Simulation summary

When NaK<sub>2</sub>RbBr<sub>4</sub> [P2/m, #10] (+1.5% biaxial strain in the (001) plane) is calculated with r2SCAN, the longest Br bond length in the first coordination shell is 3.427 Å and the perpendicular strain ε<sub>⊥</sub> along the (001) normal is -1.568 %.

We ran PBEsol on Mo3B4 [Immm] and found that its lowest zone-center optical phonon frequency (negative if imaginary) is 103.1 cm⁻¹.

When SnAl<sub>5</sub>Fe<sub>4</sub>Mn<sub>2</sub> [Imm2, #44] is calculated with PBEsol, the volume per atom is 15.0 A^3/atom.

When Mo<sub>3</sub>TaCN [Imm2, #44] is calculated with PBEsol, the bulk modulus K is 291 GPa.